DFT results

With r2SCAN, we obtain for FeNi₃Be₂ (space group P4/mmm) a density of 7.28 g/cm³, an energy above competing phases of 12 meV/atom, a cohesive energy of 4.69 eV/atom and a states at Fermi level of 0.34 per eV per atom.